amorphous SiO2 surface bearing 4.1 OH groups per nm², reaction O-H* + RuCpEt(CO)2 → O-Ru(C5H5)(CO)2* + C2H6 (RuCpEt(CO)2 = dicarbonyl(cyclopentadienyl)(ethyl)ruthenium) at a full inhibitor layer of (dimethylamino)trimethylsilane (bound by SiMe3(NMe2) + H* → SiC3H9* + C2H7N; 2.8 per nm²), less one molecule per cell,, 1.45 nm² supercell; ωB97M-V//r2SCAN+rVV10 (remark: not checked against measurements; one patch of a glass that a learned potential made; the slab has a lower form); reaction energy (from the separated reactants to the adsorbed products) -0.39 eV; reaction energy (from the separated reactants to the separated products) -0.49 eV
a-InGaZnO4 at a low density of 5.53 g/cm³, Zn atom (neighbours O at 1.87, 2.02, 2.08 and 2.20 Å; H at 1.69 Å; nearest metal In at 2.90 Å; 1.69 Å from the defect) at interstitial H (charge 0; as H on metal; nearest metals Zn at 1.7 Å, In at 2.4 Å, Zn at 2.7 Å, Zn at 3.0 Å and Zn at 3.8 Å); HSE06 on r2SCAN geometries (remark: a learned potential made the glass; the structure isn't a minimum in HSE06; this form is never the stable one in HSE06); net s spin on the atom (in its PAW sphere) -0.012 electrons; net p spin on the atom (in its PAW sphere) 0.018 electrons; net d spin on the atom (in its PAW sphere) 0.083 electrons
otherwise hydrogen-terminated Si(111) surface, reaction Cl* + H* → HCl(g) (recombinative desorption) at two neighbouring top atoms (Si-Cl and Si-H), 1.15 nm² surface cell; r2SCAN+rVV10 (remark: this method missed its lab check on barriers; the saddle may be that of another motion); activation barrier 3.16 eV; reverse barrier (from the adsorbed products) 0.03 eV; overall barrier (largest rise from any state to a later one, desorption included) 3.20 eV